Si2CN4 (space group Aea2, No. 41), ε_biax = -1.2% in the (001) plane
functional: HSE06@PBE
theoretical smallest direct gap: 5.843 eV

Sb2S2Te (space group I4/mmm, No. 139), under 1.5 GPa
functional: DFT-PBE
volume: 25 Å³/atom

spinel Ge3N4, under uniaxial strain of +3% in the [001] direction
functional: DFT-PBEsol
density: 6.404 g/cm³
mean distance to the nearest neighbour: 1.935 Å
shortest distance from N to its first shell of neighbours: 1.914 Å
longest distance from N to its first shell of neighbours: 2.037 Å
mean transverse strain: -0.846 %
observed: unstrained Ge3N4 (γ, spinel, Fd-3m): density 6.57 g/cm³

WMoSSe3 (space group Cm, No. 8)
functional: PET-OMat-S+D3(BJ) (machine-learned potential)
bulk modulus: 56 GPa

CdSnSiGeO7 (space group P1), +2.4% uniaxial strain along [010], other dimensions held
functional: DFT-PBEsol
mean electron mass: 0.29 m_e

K5CuSe3 (space group P-62m, No. 189)
functional: PET-OMat-S (machine-learned potential)
volume: 36 Å³/atom

AgInI2, sheet, -0.8% uniaxial strain along a shortest lattice vector
functional: HSE06@PBE
ionization energy: 5.9 eV

Ca2InSb (space group Amm2, No. 38)
functional: PBE+D3(BJ)
density of states within about 0.2 eV of the Fermi level: 0.670 states/eV per atom
mean Fermi velocity: 3.642 10⁵ m/s

ordered WS0.5Se1.5 (space group P-6m2, No. 187)
functional: SevenNet-l3i5+D3(BJ) (machine-learned potential)
volume: 19 Å³/atom

epsilon-FeSi
functional: DFT-r2SCAN
volume: 11 Å³/atom

CoCuSi2 (space group Pmc2_1, No. 26), ε_biax = +1% in the (001) plane
functional: WC
density of states within about 0.2 eV of the Fermi level: 0.313 states/eV per atom

cubic LiNbO3
functional: BLYP
remark: doubtful: the differences between the cells may be largely numerical noise or rounding
hole mass (harmonic mean over directions): 1.642 m_e

GaInAsSb (space group R3m)
functional: vdW-DF-cx
remark: without LO-TO splitting
top optical phonon: 239 cm-1

SrAgSF (space group P4/nmm, No. 129), ε = -3.6% along [001], all other strain components zero
functional: DFT-PBEsol
remark: without LO-TO splitting
top optical phonon: 321 cm-1

MnZnO2 (space group P3m1, No. 156), FM ordering
functional: DFT-PBEsol
density of states within about 0.4 eV of the Fermi level: 0.109 states/eV per atom
spin polarisation near the Fermi level: 72.06 %
largest spin moment on one atom: 4.334 μB

Cd8S3Se5 (space group R3m)
functional: DFT-r2SCAN
density: 5.232 g/cm³
mean distance to the nearest neighbour: 2.599 Å
lattice constant a: 4.271 Å
lattice constant c: 83.79 Å
mean distance from the Cd site to its 4 nearest neighbours: 2.617 Å